Simulation summary

Within PBEsol, CeZr3C2N2 in P21/m is found to have a bulk modulus of 217 GPa.